{"compound": "MgCu2Se2", "space_group": "P-4m2, tetragonal", "method": "DFT-PBE", "lattice parameter a [Å]": 4.348, "lattice parameter c [Å]": 5.357, "density [g/cm^3]": 5.072, "mean nearest-neighbour distance [Å]": 2.546}
{"compound": "MnSiN2", "space_group": "Pna2_1, orthorhombic", "method": "DFT-PBEsol", "d_max from Mn to its first coordination shell [Å]": 2.075}
{"compound": "TiVO4", "space_group": "Cmmm, orthorhombic", "method": "DFT-PBEsol", "atomic volume [Å^3/atom]": 10}
{"compound": "rutile NiF2", "space_group": "P4_2/mnm, tetragonal", "method": "DFT-PBE", "Voigt–Reuss–Hill shear modulus [GPa]": 40.60, "Hill Young's modulus E_H [GPa]": 108.2, "highest spin magnetic moment among all atomic sites [μ_B]": 1.608, "Poisson's ratio (Voigt–Reuss–Hill average)": 0.333, "longitudinal wave velocity of the polycrystalline aggregate [km s⁻¹]": 5.902, "experiment": "shear modulus 45.9 GPa, ordered moment 2 μB (tetragonal, for Ni, 23 K), Poisson's ratio 0.331 (rutile, 300 K, Hill average from single-crystal elastic constants, ultrasonic pulse), longitudinal speed of sound 6.147 km/s (rutile, 300 K, isotropic Hill average from single-crystal elastic constants, ultrasonic pulse)"}